IM3 in the aqueous-phase attack of H3PO4 on the Ti-O bond of Ti(OH)F2-OTi(OH)3 (TiO2 cluster model), 3 further explicit waters, etchant at 1 mol/L, a path on which the metal first binds the new group; at this point: with the bond whole and a new group other than water on the metal; ωB97M-V/SMD//B3LYP-D4; Ti-O Wiberg bond order (bond to the leaving group) 0.42; intrinsic atomic orbital charge on the central Ti 1.58 e; intrinsic atomic orbital charge on the leaving O -0.79 e